Calculated properties

Calculations on hafnium zirconium nitride (Hf3ZrN4) (#65) ((001) biaxial strain, ε = +2%) with SevenNet-0 (machine-learned potential) yield a volume of 12.1 Å³/atom.

Calculations on CdAg2SiSe4 (#40) with MACE-MPA-0 (machine-learned potential) yield a formation energy of -0.38 eV/atom.

Calculations on alpha-quartz SiO2 (ε = +3% along [0001], all other strain components zero) with DFT-PBEsol (remark: doubtful) yield a hole mass (harmonic mean over directions) of 3.434 m_e.

Calculations on scandium tantalum oxide (ScTaO4) (#14) with DFT-r2SCAN yield a mean distance from the Sc site to its 6 nearest neighbours of 2.121 Å.

With revPBE, we obtain for an atomically thin sheet of lead tin oxide (PbSnO2) (-0.75% uniaxial strain along the shortest lattice vector) an energy relative to the unstrained cell of -0.007 meV/atom and a uniaxial stress, positive in tension of 0.004 N/m.

With PET-OMAD-S (machine-learned potential), we obtain for Hf6CoBi2 intermetallic (#189) ((0001) biaxial strain, ε = -1.5%) an energy relative to the unstrained cell of 4.706 meV/atom and a mean in-plane stress, positive in tension of -2.461 GPa.

Calculations on cadmium zinc tungsten oxide (CdZnW2O8) (#3) (ε = +2.4% along [100], all other strain components zero) with PET-MAD-S 1.6 (machine-learned potential) yield an energy relative to the unstrained cell of 4.186 meV/atom and a uniaxial stress, positive in tension of 4.700 GPa.

With DFT-PBEsol, we obtain for Se (Pm-3m) (+2.4% biaxial strain in the (001) plane) a density of states within about 0.2 eV of the Fermi level of 0.506 states/eV per atom and a mean in-plane stress, positive in tension of 3.729 GPa.

Calculations on potassium manganese vanadium oxide (K3Mn2VO8) (#164) with DFT-r2SCAN yield a largest spin moment on one atom of 2.350 μB.

Calculations on an atomically thin sheet of GeBi2Te4 with PW91 yield an ionization energy of 5.05 eV.

With DFT-r2SCAN, we obtain for GeSi7 (#6) a bulk modulus of 94 GPa.

Calculations on SnMg2SiO6 (#9) with DFT-PBEsol yield a mean distance from the Sn site to its 4 nearest neighbours of 1.958 Å.

Calculations on MgCd2SSe2 (Imm2) (-3.6% biaxial strain in the (001) plane) with DFT (LDA) (remark: doubtful) yield a lowest optical phonon at the zone centre (negative if imaginary) of 37.56 cm⁻¹.

Calculations on Mo3WS5Se3 (#8) with PBE+D3(BJ) yield a shortest distance from W to its first shell of neighbours of 2.399 Å and a longest distance from W to its first shell of neighbours of 2.533 Å.

Calculations on tantalum ruthenium oxide (TaRuO4) (#65) with DFT-PBEsol yield a volume of 11.1 Å³/atom.

Calculations on SnMg3Se2Te2 (#47) with DFT-r2SCAN yield a density of 4.958 g/cm³, a mean distance to the nearest neighbour of 2.872 Å, a lattice constant a of 4.104 Å, a lattice constant b of 5.976 Å, a lattice constant c of 8.257 Å and a mean distance from the Mg site to its 6 nearest neighbours of 2.913 Å.

Calculations on PbCd2GeO6 (#146) with PET-OMat-S (machine-learned potential) yield a lowest optical phonon at the zone centre (negative if imaginary) of 98.05 cm⁻¹.

With DFT-PBEsol, we obtain for Co4GeSi3 (P21) (+0.5% uniaxial strain along [001]) a density of states within about 0.4 eV of the Fermi level of 0.372 states/eV per atom, an energy relative to the unstrained cell of 0.229 meV/atom and a uniaxial stress, positive in tension of 1.467 GPa.

Calculations on K (Im-3m) with DFT-r2SCAN yield an elastic constant C44 of 2.66 GPa and a Poisson's ratio (Hill average) of 0.333. Measurements on it find a C44 of 1.88 GPa (cubic, single crystal, 295 K) and a Poisson's ratio of 0.35 (bcc, 298 K, annealed).

Calculations on lead yttrium gallium oxide (PbYGaO4) (#107) with DFT-PBE yield a lowest optical phonon at the zone centre (negative if imaginary) of -68.82 cm⁻¹ and a mean electronic relative permittivity of 5.871.

Calculations on AlScB2N4 (#160) (at the lattice parameters of GaAlB2N4) with DFT-PBEsol (remark: without LO-TO splitting) yield a highest zone-center phonon frequency of 1217 cm-1.

Calculations on hafnium niobium titanium oxide (HfNb2TiO8) (#35) ((010) biaxial strain, ε = +4.5%) with DFT (LDA) (remark: doubtful: the average over energy may be far from the value at the Fermi level itself, and can even change the other way) yield a density of states within about 0.4 eV of the Fermi level of 0.522 states/eV per atom.

With LAK, we obtain for an atomically thin sheet of SbAsN2 a calculated smallest direct gap of 2.349 eV.

Calculations on PbSiGeC (#160) with LAK yield a density of states at the Fermi level of 0.042 states/eV per atom.

With PET-OMat-S (machine-learned potential), we obtain for AlGaAsSb (#156) (+1.6% equibiaxial strain in (0001), other strain components zero) a lowest optical phonon at the zone centre (negative if imaginary) of 55.51 cm⁻¹.

With DFT-PBE, we obtain for V2Ta2CN3 (#156) (at the lattice parameters of Ta2Nb2CN3) a density of states within about 0.2 eV of the Fermi level of 0.458 states/eV per atom.

With DFT-PBEsol, we obtain for Ge2Ga2Te5 (#164) (remark: doubtful: it includes the strain energy of another functional's geometry) a formation energy of -0.24 eV/atom.

Calculations on Pd2Ni3 intermetallic (#139) with DFT-PBE yield a density of states within about 0.2 eV of the Fermi level of 1.569 states/eV per atom, a spin polarisation near the Fermi level of -70.04 % and a largest spin moment on one atom of 0.729 μB.

Calculations on scandium indium nitride (Sc3InN4) (#47) (shear strain of +4.5% between the [100] and [010] directions) with PET-MAD-S 1.6+D3(BJ) (machine-learned potential) yield an energy relative to the unstrained cell of 11.27 meV/atom and a shear stress of 7.017 GPa.

Calculations on beta-TeO3 ((0001) biaxial strain, ε = -3%) with SevenNet-0 (machine-learned potential) yield an energy relative to the unstrained cell of 7.644 meV/atom and a mean in-plane stress, positive in tension of -3.677 GPa.

Calculations on an atomically thin sheet of GeBiSbTe4 (in-plane ε_xx = ε_yy = +1%) with DFT-PBEsol (remark: doubtful) yield an electron affinity of 4.97 eV.

Calculations on Al3PAsSb (#44) (at the lattice parameters of Ga3PAsSb) with DFT-PBE yield a bulk modulus of 64 GPa.